First-principles data

homogeneous gas reaction in which WH2Cl4 and BH3 swap ligands to yield WH3Cl3 and BH2Cl
functional: ωB97X-D3(BJ)
new W–H bond length in the first product: 1.66 Å
BO_Mayer(W–H) of the new bond in product 1: 0.89
q_Hirshfeld(W) in product 1: 0.44 e

cubic Mo in Im-3m, substitutional-interstitial W-H pair (W on the Mo site), 108-atom host supercell
functional: DFT (r2SCAN)
W–H distance in the lowest-energy configuration found: 4.80 Å